crystal; space group; system; method; remark; result
(010)-oriented AuBaSbTe3 surface; P2_1/m, #11; 6.7 Å thick; HSE06 hybrid DFT; -; calculated electronic band gap 1.1 eV
ordered Mg0.5Cd0.5Te; P4/mmm, #123; -; r2SCAN meta-GGA; -; calculated electronic band gap 0.0 eV
HfAlC2; P4/mmm; -; MS-PBEl; -; mean density of states in a window of roughly ±0.4 eV centred on EF 0.514 states/eV per atom
(11-20)-oriented Au2InSb surface; R-3m, #166; 8.3 Å thick; HISS; -; mean density of states in a window of roughly ±0.2 eV centred on EF 0.350 states/eV per atom
NbTe3; Cmcm, #63; -; rev-vdW-DF2; -; mean density of states in a window of roughly ±0.2 eV centred on EF 0.447 states/eV per atom
(100)-oriented Hf4Se surface; I-42d, #122; 8.2 Å thick; HSE06 hybrid DFT; -; calculated electronic band gap 0.0 eV
AlMn3V2; P4/mmm, #123; -; r2SCAN meta-GGA; doubtful; ΔEf -0.3 eV per atom
HfN4Sc4; I4/m, #87; -; DFT-LDA; -; mean density of states in a window of roughly ±0.4 eV centred on EF 0.327 states/eV per atom